Compound & Symmetry & Method & Result \\
\hline
intermetallic TmMn$_2$ & P6$_3$/mmc, No. 194 & DFT (r2SCAN) & colour CIELAB (L*) 76; colour CIELAB (a*) 2; colour CIELAB (b*) 3; colour CIELAB (C*) 4 \\
zirconium zinc nitride (Zr$_3$ZnN) & Cmcm, No. 63 & DFT (r2SCAN) & width of hyperbolic range 0.00 eV; mean interband ε2 from 800 to 2500 nm 26 \\